Calculated properties

C2Hf3Si (P63/mmc), (10-10) slab | r²SCAN | surface energy γ: 2.06 J/m2
epsilon-InSe (P-6m2), (0001) surface | r2SCAN+rVV10 | surface energy γ: 0.13 J/m2
AlFeMnW (F-43m), (311) slab, spin polarisation off | r²SCAN | surface energy γ: 3.87 J/m2
Ir2OSc6 (P21/c), (001) slab | r²SCAN | surface energy γ: 1.37 J/m2
VFeRuAl (F-43m), (331) surface, no spin | r²SCAN | surface energy γ: 3.35 J/m2
As6Ca6Cu3Li2Ni (P-62m), (30-34) slab, spin polarisation off | r2SCAN+rVV10 | surface energy γ: 1.07 J/m2
K3S3Ti (Cmce), (203) slab | r²SCAN | surface energy γ: 0.32 J/m2
O8V2Zn3 (P21/c), (110) slab | r²SCAN | surface energy γ: 0.49 J/m2
Al15As31Ga16Si2 (R3m), (11-23) slab | r²SCAN (remark: may be polar) | surface energy γ: 0.97 J/m2
CsLuO2 (I-42d), (111) surface | r²SCAN | surface energy γ: 0.95 J/m2
La2OSn (Cmcm), (130) slab | r²SCAN | surface energy γ: 0.68 J/m2
GaO4Ta (Pbcn), (001) slab | r²SCAN | surface energy γ: 1.06 J/m2
Hf3Ge2As4 (Pnma), (101) surface | r2SCAN+rVV10 | surface energy γ: 1.37 J/m2
Ba16O40OsTiW6 (Cm), (010) slab | r²SCAN | surface energy γ: 1.28 J/m2
Pt2Cu (Pnma), (102) surface | r2SCAN+rVV10 | surface energy γ: 2.06 J/m2
Ir7Ni2Rh3W4 (P-4m2), (114) slab, spin polarisation off | r²SCAN | surface energy γ: 2.55 J/m2
SiTi3 (Pm-3m), (311) slab | r²SCAN | surface energy γ: 2.09 J/m2
BaO4SiSr (P3), (10-10) slab | r²SCAN (remark: perhaps lowered by a distortion) | surface energy γ: 0.87 J/m2
C2GdKO6 (C2/c), (10-1) slab | r²SCAN (remark: perhaps lowered by a distortion) | surface energy γ: 0.53 J/m2
Ba4LaSbSe4 (I4/m), (001) slab | r2SCAN+rVV10 | surface energy γ: 0.47 J/m2
ScWN (P4/nmm), (110) surface | r²SCAN | surface energy γ: 2.10 J/m2
Li3IrH6 (Im-3m), (100) surface | r²SCAN | surface energy γ: 0.17 J/m2
Ba15GdMgO40Sc15 (P1), (010) slab | r²SCAN | surface energy γ: 0.99 J/m2
AsDy5S5 (C2/m), (20-1) slab | r²SCAN | surface energy γ: 0.68 J/m2
Mo6N7 (P63mc), (0001) surface | r²SCAN | surface energy γ: 1.33 J/m2
Co2La2O8SrTh (P4/mmm), (001) slab | r²SCAN (remark: may be polar) | surface energy γ: 1.92 J/m2
Bi3O7Ta (C2221), (010) slab | r²SCAN | surface energy γ: 0.51 J/m2
Al4Au2CoOs2 (I4mm), (001) slab | r²SCAN | surface energy γ: 1.12 J/m2
Zr3B2CS2 (P3m1), (0001) surface | r²SCAN | surface energy γ: 0.05 J/m2
N3V32 (P2/m), (010) slab | r²SCAN | surface energy γ: 2.92 J/m2
Bi4Rh3 (C2/m), (001) slab | r2SCAN+rVV10 | surface energy γ: 0.90 J/m2
SrCaZn2O4 (P21/m), (10-1) surface | r²SCAN | surface energy γ: 1.04 J/m2